Y2Zr2Rh3 (R-3m), +0.5% biaxial strain in the (0001) plane by r²SCAN -> lattice strain perpendicular to the (0001) planes -0.764 %
high-temperature hexagonal BaAl₂O₄, -1.2% biaxial strain in the (0001) plane by HSE06 -> lattice strain perpendicular to the (0001) planes 0.526 %
AuCuFe₂O₄ (P6̄m2, hexagonal), -2.4% biaxial strain in the (0001) plane by r²SCAN -> lattice strain perpendicular to the (0001) planes 1.258 %
InAl₅P₂As₄ (P3m1, trigonal), -1.5% biaxial strain in the (0001) plane by HSE06 -> lattice strain perpendicular to the (0001) planes 0.824 %
Au₃InBi (P3m1, trigonal), +3% biaxial strain in the (0001) plane by r²SCAN -> lattice strain perpendicular to the (0001) planes -3.558 %
W₂Si (P3̄1m, trigonal), -1% biaxial strain in the (0001) plane by r²SCAN -> lattice strain perpendicular to the (0001) planes 1.385 %
Co₂CrGaO₆ (R3, rhombohedral), -0.8% biaxial strain in the (0001) plane by GGA-PBEsol -> lattice strain perpendicular to the (0001) planes 0.871 %
In₄Ga₂Te₃Se₃ (P3m1, trigonal), -2.4% biaxial strain in the (0001) plane by HSE06+D3 -> lattice strain perpendicular to the (0001) planes 1.628 %
Sb₄S₃ (R3̄m, rhombohedral), -1% biaxial strain in the (0001) plane by r²SCAN+D3(BJ) -> lattice strain perpendicular to the (0001) planes 1.710 %
PbHg₃SSe₃ (P3m1, trigonal), -4.5% biaxial strain in the (0001) plane by HSE06 -> lattice strain perpendicular to the (0001) planes 3.775 %
Mg₂Sc₂Pt₃ (R3̄m, rhombohedral), +1.5% biaxial strain in the (0001) plane by r²SCAN -> lattice strain perpendicular to the (0001) planes -1.351 %
Mo2S2SeTe (P3m1), -2% biaxial strain in the (0001) plane by r²SCAN+D3(BJ) -> lattice strain perpendicular to the (0001) planes 0.846 %
V₄ZrS₁₀ (P3̄m1, trigonal), -1% biaxial strain in the (0001) plane by r²SCAN+rVV10 -> lattice strain perpendicular to the (0001) planes 0.643 %
Zr₅CdPb₃ (P6₃/mcm, hexagonal), -0.5% biaxial strain in the (0001) plane by r²SCAN -> lattice strain perpendicular to the (0001) planes 0.278 %
NiCo₆Ge (P6̄m2, hexagonal), +0.75% biaxial strain in the (0001) plane by GGA-PBEsol -> lattice strain perpendicular to the (0001) planes -0.501 %
Mo₃Ru₃Ga₂ (R3m, rhombohedral), +1% biaxial strain in the (0001) plane by r²SCAN -> lattice strain perpendicular to the (0001) planes -0.860 %